Computed values

According to optB88-vdW, Pt2NiGa [P4/mmm] has a density of states within about 0.2 eV of the Fermi level of 0.806 states/eV per atom, a mean Fermi velocity of 2.865 10⁵ m/s, a spin polarisation near the Fermi level of -17.84 % and a largest spin moment on one atom of 0.449 μB.

According to r²SCAN+SOC, NbPd2 [Immm] (at 2 gigapascals) has a density of states within about 0.2 eV of the Fermi level of 0.586 states/eV per atom and a mean Fermi velocity of 5.723 10⁵ m/s.